amorphous SiO2 with 4.1 OH per nm², reaction O-[C5H13O2Si]* + Ru(EtCp)(dmpd) → O-Ru(EtCp)* + [C5H13O2Si]dmpd (Ru(EtCp)(dmpd) = (2,4-dimethylpentadienyl)(ethylcyclopentadienyl)ruthenium) at a full inhibitor layer of trimethoxy(propyl)silane (bound by Si(nPr)(OMe)3 + H* → SiC5H13O2* + CH4O; 2.8 per nm²), less one molecule per cell,, 1.45 nm² cell
functional: ωB97M-V//r2SCAN+rVV10
remark: not checked against measurements; one patch of a glass that a learned potential made; the separated products may be too high; the slab has a lower form
reaction energy (from the separated reactants to the separated products): 2.76 eV

AlMe3 adsorbed on GaAs(100)-(2×2), ending in As-S pairs, coverage 0.78 per nm², intact
functional: RPBE-D3//r2SCAN+rVV10
remark: not checked against measurements; counts from the monomer, though the vapour can be largely dimers; at best metastable, as a reacted form is lower in r2SCAN+rVV10
adsorption energy (negative if bound): -0.88 eV

Nb(110)/w-Al0.67Sc0.33N(0001)/Nb(110) capacitor in short circuit, 8 cation planes thick, ordered alloy with zigzag chains of the rarer cation, bcc Nb strained to fit the film, abrupt single-domain model
functional: TASK on r2SCAN+rVV10 geometries
remark: the same calculation in HSE06 missed its lab check; the electrode is strained by up to 5.1%
electron barrier (interface that the polarization points away from): 1.04 eV
electron barrier (interface that the polarization points toward): 1.17 eV
hole barrier (interface that the polarization points away from): 2.91 eV
hole barrier (interface that the polarization points toward): 2.77 eV

In-As cleavage by aqueous acetic acid in an In(OH)2(H2O)-AsH2 cluster representing InAs, 3 further explicit waters, etchant at 1 mol/L, a path on which the metal first binds the new group
functional: LC-ωPBE-D3(BJ)/SMD//B3LYP-D4
remark: this method missed its lab check; the metal has fewer neighbors than in many solids, so may react far more easily than its film; the metal may hold too few waters; ωB97M-V's barriers on metals are below measured ones
Gibbs energy barrier at 25 °C (largest rise from the reactants or any minimum reached first, even off the path): 77.7 kJ/mol
log10 of the Eyring rate per bond in s⁻¹ (25 °C, 1 mol/L of etchant): -0.8

amorphous In-Ga-Zn oxide (In:Ga:Zn = 3:1:2), In atom (bonded to 5 O; 2.69 Å from the defect) at interstitial H (charge +1; as a hydroxyl; nearest metals In at 2.6 Å, In at 2.7 Å, In at 2.7 Å, Zn at 2.9 Å and Ga at 3.0 Å)
functional: HSE06 on r2SCAN geometries
remark: such values missed their lab check, which had only other elements; a learned potential made the glass; the structure isn't a minimum in HSE06
quadrupole coupling C_Q of ¹¹⁵In: 215 MHz

β-Si3N4(0001) with 6.0 NH2 and 6.0 NH per nm², band of the N-H stretch of hydrogen-bonded NH bonded to two Si (2 modes per cell) at the reacting site after the step N-H* + SiMe2(NMe2)2 → N-SiMe2(NMe2)* + HNMe2, 1.5 nm² cell
functional: r2SCAN+rVV10
remark: not checked against measurements; the product may have lower forms
infrared intensity (per cell, field normal to the surface): 52 km/mol

dissociation step *CHCHCHC → *CHCHC + *CH on the (111) facet of Pt
functional: harmonic transition-state theory on rev-vdW-DF2
remark: this method missed its lab check on barriers
log10 of the forward rate constant in s⁻¹ (200 °C): 1.1
log10 of the forward rate constant in s⁻¹ (300 °C): 3.1
log10 of the forward rate constant in s⁻¹ (400 °C): 4.5
log10 of the backward rate constant in s⁻¹ (300 °C, per site at unit coverages): 1.6

bare W(110) versus amorphous Si3N4 with surface densities of 4.3 nm⁻² NH2 and 4.3 nm⁻² NH, initial uptake of (cyclopentadienyl)trimethoxohafnium after the inhibitor (dimethylamino)trimethylsilane (100 Pa; a full layer wherever it stays), precursor at 10 Pa
functional: transition-state theory on optB88-vdW//r2SCAN+rVV10 (no better than guessing on published processes)
remark: r2SCAN+rVV10 missed its lab check on sticking probabilities; first steps on ideal surfaces, not a film's selectivity; one patch of a glass that a learned potential made; the slab has a lower form; this approach missed its lab check on selectivity; uptake on W(110) is rough
log10 of the uptake rate on W(110) over that on Si3N4 (150 °C): -8.4
log10 of the uptake rate on W(110) over that on Si3N4 (250 °C): -7.8
log10 of the uptake rate on W(110) over that on Si3N4 (350 °C): -7.0

WC in P-6m2
functional: RPBE on r2SCAN geometries
formation energy (against diamond): -0.2 eV per atom

cubic tungsten (W) in Pm-3n, O–vacancy complex, the lowest of the inequivalent W sites
functional: PBEsol on rescaled r2SCAN geometries
remark: not checked against measurements
log10 of the vacancies per host atom needed to trap half of the O (100 °C): -23.2
log10 of the vacancies per host atom needed to trap half of the O (400 °C): -13.1
log10 of the vacancies per host atom needed to trap half of the O (800 °C): -8.4

gas-phase reaction Ta(CH2Ph)Cl4 → TaCl4 + CH2Ph
functional: PBE0-D3(BJ)
bond dissociation enthalpy at 298 K: 184.3 kJ/mol
reaction entropy at 298 K and 1 bar: 198 J/(mol K)

Cu(111) (clean surface), reaction Hf(OiPr)4 → C12H27HfO4* + H* (by C-H scission; Hf(OiPr)4 = tetraisopropoxohafnium) at a full inhibitor layer of acetylacetone (enol) (bound by Hacac → C5H7O2* + ½ H2; 2.7 per nm²), 1.48 nm² cell, gas at 10 Pa
functional: transition-state theory on rev-vdW-DF2//r2SCAN+rVV10
remark: not checked against measurements; an unconfirmed saddle; the inhibitors move aside, over an unknown barrier; with estimated vibrations
log10 of the rate constant of the reaction from the adsorbed state in s⁻¹ (250 °C): 3.5

[Pb(NH3)6]2+ cation in aqueous media, pentagonal pyramidal, singlet
functional: ωB97M-V/SMD//B3LYP-D4 with 12 explicit outer waters
remark: a species often fell apart among outer waters
total intrinsic atomic orbital charge on the outer waters: 0.15 e

gas-phase dissociation P(OMe)3 → P(OMe)2 + OCH3
functional: B2GP-PLYP-D3(BJ)//ωB97X-D3(BJ)
remark: not checked against measurements
bond dissociation energy at 0 K: 3.90 eV

HfBr4 as a crystalline solid, molecular crystal, space group Pa-3, 8 formula units per primitive cell, hypothetical packing copied from the Ti analogue
functional: rev-vdW-DF2
remark: this method missed its lab check on differences between like compounds; melting and decomposition are ignored; the real compound may be bridged, and far less volatile; this functional's sublimation energies depend on the pseudopotentials
log10 of the vapor pressure in Pa (-50 °C): -0.2
log10 of the vapor pressure in Pa (0 °C): 2.3
log10 of the vapor pressure in Pa (25 °C): 3.3
log10 of the vapor pressure in Pa (50 °C): 4.0
sublimation temperature at a vapor pressure of 1 Torr: 268 K

unsupported monoclinic θ-Al2O3(001) film (C2/m, 6 cation layers), indexed on a 11.8 × 2.9 × 5.6 Å cell, 2×1 cell, with 2 × (O replaced by NH) on each face per 34 Å² cell
functional: r2SCAN+rVV10
remark: not checked against measurements
mean bond length of N bound to 4 cations (at the surface): 1.92 Å
mean Bader charge of N bound to 4 cations (at the surface): -2.38 e
mean bond length of NH2 bound to 2 cations (at the surface): 1.95 Å
mean Bader charge of NH2 bound to 2 cations (at the surface): -0.79 e
mean bond length of O bound to 2 cations (at the surface): 1.74 Å
mean Bader charge of O bound to 2 cations (at the surface): -1.64 e